First-principles data

compound & case & theory & remark & isotropic ⁶⁷Zn hyperfine coupling [MHz] & principal ⁶⁷Zn hyperfine value (smallest in size) [MHz] & principal ⁶⁷Zn hyperfine value (middle in size) [MHz] & principal ⁶⁷Zn hyperfine value (largest in size) [MHz] \\
\hline
a-InGaZnO$_4$ at a low density of 4.75 g/cm³ & Zn atom (neighbours O at 1.91, 1.98, 1.99 and 2.06 Å; nearest metal Ga at 2.85 Å; 4.54 Å from the defect) at an O vacancy (charge +1; the missing O was bonded to 3 In and 1 Ga; nearest metals In at 2.3 Å, Ga at 2.3 Å, In at 2.4 Å, In at 2.5 Å and In at 3.6 Å) & HSE06 on r2SCAN geometries & not checked against measurements; a learned potential made the glass; the isotropic part lacks core polarization; this form is never the stable one in HSE06 & 6.6 & 5.9 & 6.1 & 7.7 \\
amorphous gallium-zinc oxide (2:1 Ga:Zn) & Zn atom (neighbours O at 1.92, 1.96, 1.97 and 1.99 Å; H at 1.77 Å; nearest metal Ga at 2.91 Å; 1.77 Å from the defect) at an O vacancy holding two H (charge +1; as two H on metals; the missing O was bonded to 2 Ga and 2 Zn; nearest metals Ga at 2.2 Å, Zn at 2.4 Å, Ga at 2.4 Å, Zn at 2.6 Å and Ga at 3.6 Å) & LAK on r2SCAN geometries & a learned potential made the glass; the isotropic part lacks core polarization; this form is never the stable one in HSE06 & -40.7 & -25.1 & -39.0 & -58.1 \\